{"compound": "Cl at a (11-21)[1-100] STGB in hcp Ru", "system": "taking the place of ruthenium atoms, 1.19 solute atoms per square nanometre", "method": "r2SCAN meta-GGA", "minimum Cl–Ru separation [angstrom]": 2.32, "net Bader charge of the Cl solute atom [e]": -0.52, "dilation normal to the GB plane relative to the clean GB [angstrom]": 0.01}
{"compound": "Ga substituting for Zn at the 180° domain wall on (10-10) in wurtzite ZnO", "system": "IDB* zigzag wall, q = +1, 101 Å² of wall per defect, wall kept planar as it moves", "method": "r2SCAN+rVV10", "remark": "not checked against measurements; uncorrected for its images' field, which can attract the wall", "energy barrier for the DW to step through the point defect, easy direction of motion [eV]": 1.416, "barrier to the wall stepping through the defect in the less favourable direction [eV]": 1.556, "highest overall energy barrier for domain-wall motion past the defect in the easier direction [eV]": 1.588, "overall DW propagation barrier across the defect site (harder direction) [eV]": 1.606}
{"compound": "dissociative ionization of gaseous W(CO)5(PH3) by electron impact to give W(CO)4(PH3) + CO⁺ + 2 e⁻", "method": "ωB97M-V//ωB97X-D3(BJ)", "remark": "not checked against measurements", "thermochemical threshold Eth(0 K) [eV]": 16.12}
{"compound": "Cu", "space_group": "Fm-3m", "system": "Fe on Cu's site", "method": "r2SCAN + defect scattering theory", "residual resistivity increase per at.% of defects, dilute limit [μΩ cm per at.%]": 6.09}
{"compound": "(0001) surface of fluorinated α-Al2O3, 15.3 F atoms/nm²", "system": "ligand transfer F* + Hhfac → hfac* + HF, which hands hfac to a top Al atom (originally bonded to 3 O and 3 F), 1.37 nm^2 surface supercell", "method": "RPBE//r2SCAN+rVV10", "remark": "not checked against measurements; the ligand ends on another atom", "energy change of reaction, separated reactants to products after desorption [eV]": 2.87}
{"compound": "BuNH2 adsorbed on hydroxylated anatase TiO2(001), with 4.7 terminal OH per nm²", "system": "not dissociated, surface concentration 0.78E14 cm-2", "method": "r2SCAN+rVV10", "remark": "the real surface's reconstruction is left out; at best metastable, as a reacted form is lower in r2SCAN+rVV10", "q_ads (Bader, net) [e]": 0.15, "vacuum level shift upon adsorption [eV]": -0.63}
{"compound": "gaseous Zn(CH2Ph)Cl", "system": "name: (benzyl)chlorozinc", "method": "ωB97M-V//ωB97X-D3(BJ)", "weight of C-centered 2p orbitals in the vertical-ionization hole orbital [%]": 89, "weight of Zn-centered 4s orbitals in the vertical-ionization hole orbital [%]": 5, "RMS radius of the orbital vacated by vertical ionization [angstrom]": 2.2}
{"compound": "InGaZnO4:Ce (R3m, 11.1% substitution on the Ga site, [Ce] = 1.4×10²¹ cm⁻³)", "system": "Ga/Zn layer-ordered crystal, periodic neutral dopants, pristine r2SCAN cell, no SOC", "method": "r2SCAN meta-GGA", "remark": "not checked against measurements; dopant states pin the Fermi level, so the carrier count is an estimate", "total magnetization per dopant atom [Bohr magnetons]": 0.86, "atom-resolved magnetic moment M(Ce) [Bohr magnetons]": 0.59, "mag. moment on the atoms bonded to Ce [Bohr magnetons]": -0.04}
{"compound": "Ne–Sc pair (neutral atoms, isolated)", "system": "lowest-energy electronic state found", "method": "scalar-relativistic r2SCAN", "energy of the next electron configuration found above the lowest at 0.9 Å separation [eV]": 0.32, "energy of the next electron configuration found above the lowest at 1 Å separation [eV]": 0.72, "energy of the next electron configuration found above the lowest at 1.1 Å separation [eV]": 0.95, "energy of the next electron configuration found above the lowest at 1.3 Å separation [eV]": 0.93, "energy of the next electron configuration found above the lowest at 1.4 Å separation [eV]": 0.75, "energy of the next electron configuration found above the lowest at 1.5 Å separation [eV]": 0.58}
{"compound": "gas-phase DEA reaction BrCN + e⁻ → CBr⁻ + N", "system": "parent molecule: cyanogen bromide", "method": "ωB97M-V//ωB97X-D3(BJ)", "remark": "not checked against measurements", "thermochemical threshold Eth(0 K) [eV]": 6.64}
{"compound": "electron-attachment-induced cleavage of vapor-phase MoCl4I into neutral MoCl4 and the atomic iodine anion", "method": "CCSD(T)//ωB97X-D3(BJ)", "remark": "not checked against measurements; some of this molecule's thresholds have a large triples correction", "thermochemical threshold Eth(0 K) [eV]": -2.30}
{"compound": "hydroxylated m-ZrO2(-111) slab with 4.5 bridge-bonded OH per nm² of surface", "system": "C atom (in C5H7O2; bonded to H and 2 C) of reacted acetylacetone (enol) (split into C5H7O2 (on Zr) and H (on O)), adsorbed at a surface density of 0.75 × 10¹⁴ per cm²", "method": "PBEsol ΔSCF on r2SCAN+rVV10 geometries", "remark": "its lab check passed, but had no case like this; other products may be lower", "C 1s BE (vs. E_vac of the adsorbate-free surface, one-point calibration to experiment) [eV]": 289.06}